Computed values

LDA on r2SCAN+rVV10 geometries run on a shorted capacitor of wurtzite AlN (0001) between TiN(110) electrodes, 8 cation planes thick, rock-salt TiN strained to fit the film, abrupt single-domain model (remark: the same calculation in r2SCAN+rVV10 missed its lab check; the electrode is strained by up to 6.0%; includes any change in the interface's bonding) finished: switching-induced shift of the electron injection barrier (P away from minus toward the electrode) = 1.40 eV
PBEsol on r2SCAN+rVV10 geometries run on a shorted capacitor of wurtzite AlN (0001) between CoAl(110) electrodes, 8 cation planes thick, CsCl-type CoAl strained to fit the film, abrupt single-domain model (remark: the same calculation in r2SCAN+rVV10 missed its lab check; includes any change in the interface's bonding) finished: switching-induced shift of the electron injection barrier (P away from minus toward the electrode) = -0.47 eV
PBEsol on r2SCAN+rVV10 geometries run on a shorted capacitor of wurtzite AlN (0001) between Si-ended NiSi2(001) electrodes, 8 cation planes thick, fluorite-type NiSi2 strained to fit the film, abrupt single-domain model (remark: the same calculation in r2SCAN+rVV10 missed its lab check; an electrode reconstructed; includes any change in the interface's bonding) finished: switching-induced shift of the electron injection barrier (P away from minus toward the electrode) = -0.67 eV
LDA on r2SCAN+rVV10 geometries run on a shorted capacitor of polar (Pca21) Hf0.5Zr0.5O2 (001) between Mo(110) electrodes, 8 cation planes thick, ordered alloy, bcc Mo strained to fit the film, abrupt single-domain model, polarization counted from cubic fluorite, with W in place of all the outermost cations and 1 O added for each outermost cation at its top interface, at the top electrode (remark: the same calculation in r2SCAN+rVV10 missed its lab check; includes any change in the interface's bonding) finished: switching-induced shift of the electron injection barrier (P away from minus toward the electrode) = 0.77 eV
r2SCAN+rVV10 run on shorted BaTiO₃ FeCAP (P4mm phase, (001) orientation) with SrO-terminated SrRuO₃(001) on both sides, 17 cation layers, TiO₂-terminated, -1% biaxial strain, cubic perovskite SrRuO₃ strained to match the film, abrupt interfaces, single domain (remark: this method missed its lab check; sensitive to spin; a band edge is near the Fermi level in r2SCAN+rVV10, so carriers may spill into the film; includes any change in the interface's bonding) finished: switching-induced shift of the electron injection barrier (P away from minus toward the electrode) = 1.00 eV, electron barrier change ΔΦ_n upon switching, scaled to the thick-film limit (polarization away from the electrode minus toward it) = 1.45 eV, effective screening length = 0.163 Å
r2SCAN+rVV10 run on shorted MIM capacitor with a wurtzite Al₀.₆₇Sc₀.₃₃N(0001) dielectric and Mo(110) electrodes, t = 10 cation layers, ordered zigzag chains of minority cations, bcc Mo strained to film, monodomain, abrupt interfaces (remark: this method missed its lab check; includes any change in the interface's bonding) finished: switching-induced shift of the electron injection barrier (P away from minus toward the electrode) = -0.41 eV, electron barrier change ΔΦ_n upon switching, scaled to the thick-film limit (polarization away from the electrode minus toward it) = -0.40 eV, effective screening length = -0.016 Å
PBEsol on r2SCAN+rVV10 geometries run on a shorted capacitor of wurtzite Al0.75Y0.25N (0001) between Cu(111) electrodes, 8 cation planes thick, ordered alloy with zigzag chains of the rarer cation, fcc Cu strained to fit the film, abrupt single-domain model (remark: the same calculation in r2SCAN+rVV10 missed its lab check; includes any change in the interface's bonding) finished: switching-induced shift of the electron injection barrier (P away from minus toward the electrode) = -0.08 eV
PBEsol with a finer k-mesh on r2SCAN+rVV10 geometries run on tetragonal P4mm PbTiO₃(001) ferroelectric capacitor with Ir(001) electrodes under short-circuit boundary conditions, 17 cation planes thick, ending in TiO2, fcc Ir strained to fit the film, abrupt single-domain model (remark: the same calculation in r2SCAN+rVV10 missed its lab check; carriers spilled into the film in r2SCAN+rVV10, so barriers and fields reflect a pinned band edge, not the interface; includes any change in the interface's bonding) finished: switching-induced shift of the electron injection barrier (P away from minus toward the electrode) = 0.77 eV
RPBE on r2SCAN+rVV10 geometries run on a shorted capacitor of polar (Pca21) Hf0.5Zr0.5O2 (001) between W-ended WN(0001) electrodes, 8 cation planes thick, ordered alloy, NiAs-type WN strained to fit the film, abrupt single-domain model, polarization counted from cubic fluorite (remark: the same calculation in r2SCAN+rVV10 missed its lab check; the electrode is strained by up to 7.2%; includes any change in the interface's bonding) finished: switching-induced shift of the electron injection barrier (P away from minus toward the electrode) = 0.05 eV
r2SCAN+rVV10 run on shorted PbTiO₃ FeCAP (P4mm phase, (001) orientation) with SrO-terminated SrRuO₃(001) on both sides, 17 cation planes thick, ending in TiO2, cubic perovskite SrRuO3 strained to fit the film, abrupt single-domain model, with Hf in place of all the outermost cations at its top interface, at the top electrode (remark: this method missed its lab check; sensitive to spin; a band edge is near the Fermi level in r2SCAN+rVV10, so carriers may spill into the film; carriers spilled into the film in r2SCAN+rVV10, so barriers and fields reflect a pinned band edge, not the interface; includes any change in the interface's bonding) finished: switching-induced shift of the electron injection barrier (P away from minus toward the electrode) = 0.85 eV, electron barrier change ΔΦ_n upon switching, scaled to the thick-film limit (polarization away from the electrode minus toward it) = 1.31 eV, effective screening length = 0.063 Å
TASK on r2SCAN+rVV10 geometries run on shorted MIM capacitor with a wurtzite Al₀.₆₇Sc₀.₃₃N(0001) dielectric and Pt(111) electrodes, 8 cation planes thick, ordered alloy with zigzag chains of the rarer cation, fcc Pt strained to fit the film, abrupt single-domain model, with 2/3 N added for each outermost cation at its top interface, at the bottom electrode (remark: the same calculation in r2SCAN+rVV10 missed its lab check; an electrode reconstructed; includes any change in the interface's bonding) finished: switching-induced shift of the electron injection barrier (P away from minus toward the electrode) = -0.34 eV
RPBE on r2SCAN+rVV10 geometries run on short-circuited CoSi₂(001)/ZrO₂(001)/CoSi₂(001) capacitor with a ferroelectric Pca2_1 film and Co-terminated electrodes, single-domain film of 8 cation layers, abrupt interfaces, fluorite CoSi₂ coherently strained to the film, cubic fluorite as the polarization reference (remark: the same calculation in r2SCAN+rVV10 missed its lab check; includes any change in the interface's bonding) finished: switching-induced shift of the electron injection barrier (P away from minus toward the electrode) = -1.04 eV